First-principles data

formula  space group  functional  result
CaYPd4Sn2  P-6m2  r2SCAN meta-GGA  ε2^inter(0.5 eV) 31; ε2^inter(0.75 eV) 23; ε2^inter(1 eV) 13; ε2^inter(1.25 eV) 9.1; ε2^inter(1.5 eV) 7.9; ε2^inter(2 eV) 7.4
CoGa2Al  Cmcm  r2SCAN meta-GGA  ε2^inter(3 eV) 28; ε2^inter(5 eV) 12
SrIrGa4  Pmma  r2SCAN meta-GGA  ε2^inter(3 eV) 14; ε2^inter(5 eV) 8.0
Y2ZrRu  Imm2  r2SCAN meta-GGA  ε2^inter(0.5 eV) 48; ε2^inter(0.75 eV) 48; ε2^inter(1 eV) 37; ε2^inter(1.25 eV) 28; ε2^inter(1.5 eV) 24; ε2^inter(2 eV) 18
HfPdSb  Pnma  r2SCAN meta-GGA  ε2^inter(3 eV) 16; ε2^inter(5 eV) 8.8
AgAu2Zn2  P4/mbm  r2SCAN meta-GGA  ε2^inter(0.5 eV) 64; ε2^inter(0.75 eV) 44; ε2^inter(1 eV) 26; ε2^inter(1.25 eV) 19; ε2^inter(1.5 eV) 24; ε2^inter(2 eV) 18
YNi3AlB  P6/mmm  r2SCAN meta-GGA  ε2^inter(0.5 eV) 39; ε2^inter(0.75 eV) 25; ε2^inter(1 eV) 29; ε2^inter(1.25 eV) 18; ε2^inter(1.5 eV) 18; ε2^inter(2 eV) 13
Ti2CuSn  P4/mmm  r2SCAN meta-GGA  ε2^inter(0.5 eV) 25; ε2^inter(0.75 eV) 35; ε2^inter(1 eV) 36; ε2^inter(1.25 eV) 31; ε2^inter(1.5 eV) 23; ε2^inter(2 eV) 18
NiCuP  F-43m  r2SCAN meta-GGA  ε2^inter(3 eV) 8.8; ε2^inter(5 eV) 6.1
Sc2Rh4GeSi  Amm2  r2SCAN meta-GGA  ε2^inter(0.5 eV) 34; ε2^inter(0.75 eV) 33; ε2^inter(1 eV) 19; ε2^inter(1.25 eV) 15; ε2^inter(1.5 eV) 15; ε2^inter(2 eV) 21
Ti2TaZn3  P4/mmm  r2SCAN meta-GGA  ε2^inter(3 eV) 15; ε2^inter(5 eV) 6.0
HfNi2Si2  I4/mmm  r2SCAN meta-GGA  ε2^inter(3 eV) 14; ε2^inter(5 eV) 8.8
LaMgIrGe2  I-4m2  r2SCAN meta-GGA  ε2^inter(3 eV) 10; ε2^inter(5 eV) 14
Fe3Ni  I4/mmm  r2SCAN meta-GGA  ε2^inter(3 eV) 13; ε2^inter(5 eV) 6.0
Ta3Mo3B4  Amm2  r2SCAN meta-GGA  ε2^inter(0.5 eV) 61; ε2^inter(0.75 eV) 51; ε2^inter(1 eV) 40; ε2^inter(1.25 eV) 33; ε2^inter(1.5 eV) 28; ε2^inter(2 eV) 22
Cu2GeTe4  I-42m  r²SCAN+rVV10  ε2^inter(0.5 eV) 44; ε2^inter(0.75 eV) 26; ε2^inter(1 eV) 13; ε2^inter(1.25 eV) 6.8; ε2^inter(1.5 eV) 5.6; ε2^inter(2 eV) 4.2